r2SCAN+SOC run on Ba₂TiTaO₆ (Fm3̄m), V_Ba× defect, 40 atoms per supercell finished: DOS near EF (about ±0.4 eV) = 0.197 states/eV per atom